Calculated properties

Cu3Au(111)/calcium fluoride (111) was studied in r2SCAN+rVV10 with HSE06 band edges, where its electron barrier equals 4.29 eV. Within r2SCAN+rVV10, Cmcm SrSn(111) on I4mm BaSrTi2O6(100) [perovskite (110)] is found to have a shortest distance across of 2.44 Å and an interface dipole of -0.35 eV. Within HSE06 + spin-orbit coupling, the junction between Si0.125Ge0.875 and GaP0.6875Sb0.3125 (substrate: Ge(110)) is found to have a hole barrier from the first layer into the second of 0.335 eV, a calculated first layer's gap of 0.767 eV and a calculated second layer's gap of 1.476 eV. Within r2SCAN+rVV10, the hexagonal zinc oxide (11-20)/tetragonal RbAgO(101) interface is found to have a work of separation of 0.82 J/m², a shortest distance across of 1.92 Å and an interface dipole of 2.08 eV. cubic aluminum antimonide (111)A on top of cubic indium phosphide (111)B, coincidence cell 4 was studied in r2SCAN+rVV10 (remark: not checked against measurements), where its valence offset (film less substrate) equals 0.77 eV and its conduction offset (film less substrate) equals 0.98 eV. Within r2SCAN+rVV10 with HSE06 band edges, tetragonal hafnium oxide (001) on top of cubic gallium arsenide (100) is found to have a valence offset (film less substrate) of -4.62 eV and a conduction offset (film less substrate) of 0.38 eV. Measurements on the interface of GaAs with HfO2 find a valence band offset of 2.1 eV (GaAs's edge is the higher). Measurements on the interface of HfO2 with GaAs find a conduction band offset of 1.9 eV (in size). Co(0001) on TaN-ended Ta2N(−12−11) (ε-Fe2N structure) was studied in r2SCAN+rVV10, where its spacing equals 2.01 Å. Within r2SCAN+rVV10, the rhombohedral Pt2Te3(0001)/tetragonal molybdenum disilicide (110) interface is found to have a work of separation of 1.12 J/m², a shortest distance across of 2.67 Å and a contact potential of 0.45 eV.